Calculated properties

ωB97M-V//r²SCAN+rVV10 run on Si(100)(2×1)-H, one H atop each dimer atom, etch step (*Si)2(*SiH)SiH + H2O(g) + NH3(g) → (*Si)2(*SiH)Si(OH) + H2(g) + NH3(g) (H2O replacing H, with NH3 as the proton's relay), 1.18 nm² cell (remark: not checked against measurements) finished: combined adsorption energy of the two reactant molecules before reaction (negative = exothermic) = -0.70 eV, energy change of reaction, separated reactants to products after desorption = -0.53 eV, energy of the adsorbed product state with respect to the separated reactants = -1.00 eV, E_des of both gaseous products = 0.47 eV
r²SCAN+rVV10 run on freestanding (11-20)-oriented film of wurtzite AlN (P63mc, 10 cation layers thick), at +2% biaxial strain, bare (remark: not checked against measurements) finished: in-plane stress along the 5.07 Å cell edge in the bulk crystal at the same strain (tensile positive) = 8.53 GPa, in-plane normal stress of the equally strained bulk transverse to the 5.07 Å lattice vector (positive in tension) = 8.62 GPa, in-plane shear stress along the 5.07 Å cell axis (absolute value, bulk reference at the same strain) = 0.00 GPa, surface excess stress parallel to the cell edge of length 5.07 Å (positive values indicate tension) = -1.46 N/m, transverse surface stress (90° to the 5.07 Å cell axis, tensile > 0) = -1.68 N/m, absolute in-plane shear surface stress parallel to the 5.07 Å cell edge = 0.00 N/m
PBE0-D3(BJ)//ωB97X-D3(BJ) run on gas-phase ion-pair formation e⁻ + GaMe2(CH2tBu) → GaMe(CH2tBu)⁺ + CH3⁻ + e⁻ (remark: not checked against measurements) finished: 0 K thermochemical limit for the reaction = 8.76 eV
GGA-PBEsol run on amorphous SiO2 surface model (OH coverage = 4.1 nm⁻²), band of the C-H stretch of CH bonded to two C and Hf (5 modes per cell) at the reacting site before the step O-H* + O-Hf(C5H5)(NMe2)2* → (O)2Hf(C5H5)(NMe2)* + HNMe2 (earlier: HfCp(NMe2)3 binds at O-H and loses NMe2 as HNMe2), 1.5 nm² cell (remark: one small patch, and a learned potential made the glass) finished: average length of the stretching bonds = 1.091 angstrom
DD-r²SCAN + one-dimensional multiphonon theory with HSE06 coupling run on β-silicon nitride, interstitial Fe atom (Fe_{i}), net spin 3 μB at charge +1 and 2 μB at charge 0 (remark: other routes probably dominate; such values missed their lab check badly, and real capture can be far faster) finished: direct nonradiative multiphonon electron capture cross section at T = 300 K, initial charge state +1 = 3.8e-20 cm²
PBE0-D3(BJ) run on gaseous W(CF3)Cl5 finished: W-L bond length (L bound through C) = 2.260 angstrom, closest W-Cl separation between the central atom and its ligands = 2.246 angstrom, longest W-Cl bond length, centre to ligand = 2.317 angstrom, IAO partial charge of the central W atom = 1.30 e, atoms-in-molecules (AIM) charge of the central W atom = 2.48 e
RPBE//r²SCAN+rVV10 run on Cl-terminated m-HfO2(-111) (9.2 Cl nm⁻²), reaction Hf(Me2amd)* + 3 Cl* → Hf vacancy + HfCl3(Me2amd)(g) (Me2amd = N,N'-dimethylacetamidinate) at a top Hf atom (originally bonded to 4 O and 3 Cl), 1.31 nm² cell (remark: not checked against measurements; includes the strain of a crowded layer; may include a rearrangement of the surface) finished: energy required for desorption of the etch product = -0.44 eV
r²SCAN with semicore states run on amorphous In-Ga-Zn oxide (In:Ga:Zn = 2:2:1), O atom (bonded to 4 In at 2.11 to 2.28 Å), defect-free, quenched sample 2 (remark: such values missed their lab check; a learned potential made the glass) finished: ¹⁷O quadrupole coupling constant (C_Q) = 1.83 MHz